Simulation summary

## CoAl in Pm-3m, interstitial F, most stable site, F next to 2 Al and 2 Co, F taken from F2 gas
r2SCAN meta-GGA results
remark: not checked against measurements; run without spin, though r2SCAN would give the crystal moments
solution energy without ZPE correction: 1.44 eV
ZPE-corrected solution energy: 1.49 eV

## Cu_i in amorphous LaAlO$_{3}$, charge q = +2, E$_{F}$ − E$_{VBM}$ = E$_{g}$/2, mean of the per-cell minimum-energy sites
PBEsol on r2SCAN geometries results
remark: not checked against measurements; a learned potential made the glass
solution energy referenced to bulk Cu: 1.88 eV
E$_{sol}$ vs. isolated Cu atom: -2.20 eV

## one Sr interstitial in FSG (SiOF) with 7% F, charge q = +2, E$_{F}$ − E$_{VBM}$ = E$_{g}$/2, mean of the per-cell minimum-energy sites
HSE06 on r2SCAN geometries results
remark: not checked against measurements; the glass is a bond-switching model
E$_{sol}$ vs. isolated Sr atom: -4.29 eV

## NiAl in Pm$\bar{3}$m, No. 221, molybdenum substituting for aluminum
optB86b-vdW on r2SCAN geometries results
remark: not checked against measurements
solution energy of Mo relative to bulk Mo and bulk Al: 2.29 eV

## amorphous GeS2, one He atom, at one cell's lowest site, centred 3.74 Å from the nearest atom of the undisturbed glass, closest contact He to S 3.74 Å
r2SCAN on r2SCAN+rVV10 geometries results
remark: not checked against measurements; a learned potential made the glass
E$_{sol}$ (vs. free gas, < 0 if bound): 0.00 eV

## amorphous hydrogenated silicon carbonitride (a-SiCN:H) containing 21 at.% hydrogen (Si$_{46}$N$_{32}$C$_{26}$H$_{28}$ model), one H2O molecule, guest in the most stable position of one cell, its centre 2.06 Å from the nearest atom of the empty glass, nearest guest–host pair H–N at 1.80 Å
r2SCAN on r2SCAN+rVV10 geometries results
remark: not checked against measurements; the glass is a bond-switching model; for the intact gas, which may also react with the glass
E$_{sol}$ (vs. free gas, < 0 if bound): -0.64 eV

## TiAl$_{3}$ in I4/mmm, No. 139, one Cl atom captured by the Ti monovacancy, Cl with 3 Ti and 9 Al neighbors, one Al leaving its site to form the antisite Al_Ti, incl. vacancy formation, μ_Cl from Cl$_{2}$(g), μ_Ti from pure Ti
PBEsol on rescaled r2SCAN geometries results
remark: not checked against measurements
solution energy without ZPE correction: 2.57 eV
solution energy with zero-point vibrational energy (ZPVE) evaluated at the r2SCAN level: 2.60 eV

## TiSi$_{2}$ in Fddd, No. 70, one Br atom captured by the Si monovacancy, Br coordinated by 5 Ti and 9 Si, vacancy formation energy included, Br referenced to Br$_{2}$ gas and removed Si to elemental Si
r2SCAN meta-GGA results
remark: not checked against measurements
solution energy without ZPE correction: 1.65 eV
ZPE-corrected solution energy: 1.67 eV